Computed values

## Ga1 N1, vacancy-Fe pair (V_{Ga}–Fe_{Ga}), charge -2, spin 3, about C1 symmetry, nucleus: N with 1 Fe at 1.84 Å and 2 Ga at 1.86 to 1.87 Å, 1.84 Å from the atom with the most spin
r²SCAN on HSE06 geometries results
remark: the sign means little, as η is near 1
¹⁴N NQCC: 1.19 MHz

## two-atom system of uncharged Zn and Y in free space, lowest electronic state found, head-on collision, by centre-of-mass energy
scalar-relativistic LDA results
remark: not checked against measurements
minimum approach distance at an energy of 1000 eV: 0.606 Å
minimum approach distance at an energy of 3000 eV: 0.424 Å

## single P atom adsorbed on graphene
DFT (PBEsol) results
remark: not checked against measurements; functionals disagree on its spin
adatom adsorption energy, E_ads = E(slab+atom) − E(slab) − E(atom): -0.167 eV

## electron-induced heterolytic cleavage MoOCl(OH) → MoCl(OH)⁺ + O⁻ in the gas phase
PBE0-D3(BJ)//ωB97X-D3(BJ) results
remark: not checked against measurements
0 K thermochemical limit for the reaction: 13.01 eV

## cubic Y2O3, H-Al pair (H_{i}–Al_{Y}), in its lowest form at each charge
r2SCAN meta-GGA results
remark: the pair may not be bound; not checked against measurements
(+/−) CTL above the VBM: 2.96 eV
pressure coefficient of the (+1/-1) charge transition level with respect to the valence band edge: -13 meV/GPa
d[EC − ε(+1/-1)]/dP: 40 meV/GPa

## amorphous gallium zinc oxide with an atomic Ga:Zn ratio of 1:5, O atom (bonded to 1 Ga and 3 Zn; 2.87 Å from the defect) at an O vacancy holding two H (charge 0; as two H on metals; the missing O was bonded to 2 Ga and 1 Zn; nearest metals Ga at 1.7 Å, Zn at 1.9 Å, Ga at 2.9 Å, Zn at 3.4 Å and Zn at 3.6 Å)
HSE06 on r²SCAN geometries results
remark: such values missed their lab check; a learned potential made the glass; includes a lasting rearrangement of the glass
¹⁷O C_Q: 1.73 MHz

## CuAl2 (I4/mcm), interstitial Cu
r²SCAN + transition-state theory with r²SCAN vibrations results
remark: this method missed its lab check on diffusion in compounds
log10(D_defect,c / cm² s⁻¹) at 300 °C: -7.6

## the reaction SiClF* → SiCl* + F* on Si-terminated C54-TiSi2(111)
optB88-vdW//rev-vdW-DF2 results
remark: the same calculation in rev-vdW-DF2 missed its lab check
activation barrier relative to the adsorbed reactant: 0.86 eV

## gaseous Ge(NMe2)4, name: tetrakis(dimethylamino)germane
ωB97M-V//ωB97X-D3(BJ) results
E(cation//cation) − E(cation//neutral): -0.44 eV

## amorphous indium gallium oxide with an atomic In:Ga ratio of 2:1, In atom (neighbours O at 2.11, 2.13, 2.17, 2.22 and 2.24 Å; nearest metal Ga at 3.10 Å; 4.09 Å from the defect) at an O vacancy (charge +1; the missing O was bonded to 2 In and 2 Ga; nearest metals In at 1.8 Å, Ga at 2.0 Å, In at 2.3 Å, Ga at 2.8 Å and Ga at 3.4 Å)
HSE06 on r²SCAN geometries results
remark: not checked against measurements; a learned potential made the glass; it may ionize in a larger cell; this method's Ga and In couplings were 30 to 70% too small in two measured radicals; the isotropic part lacks core polarization; this form is never the stable one in HSE06
isotropic hyperfine constant A_iso of ¹¹⁵In: 194 MHz
¹¹⁵In hyperfine interaction along the principal axis of weakest coupling: 191 MHz
principal value of A(¹¹⁵In) with the second-largest magnitude: 192 MHz
¹¹⁵In hyperfine interaction along the principal axis of strongest coupling: 199 MHz

## polar orthorhombic (Pca21) Hf0.5Zr0.5O2 with Ca on 3.12% of the cation sites and compensating vacancies on 1.56% of the O sites, (001) film at +3% biaxial strain, one quasi-random Zr16Hf15CaO63 cell
r²SCAN+rVV10 results
effective coordination number (ECN) of Ca: 5.9
d_mean(Ca), bond length: 2.332 Å
effective coordination number (ECN) of Hf: 6.4
d_mean(Hf), bond length: 2.138 Å
effective coordination number (ECN) of Zr: 6.4
d_mean(Zr), bond length: 2.155 Å

## monoclinic HfO2 (P2_1/c, No. 14), Ca substituting for Hf (Ca_{Hf}), net spin 0 μB at charge 0 and 1 μB at charge -1, in a metastable form at charge -1
DD-r²SCAN results
remark: one charge is never the lowest (negative U); one vibration describes it poorly; such values missed their lab check
effective phonon energy ħΩ in charge state 0, along the 0/-1 configuration coordinate: 76 meV
Huang-Rhys parameter for charge state -1, from the relaxed geometry of charge state 0: 100
effective phonon energy ħΩ in charge state -1, along the 0/-1 configuration coordinate: 43 meV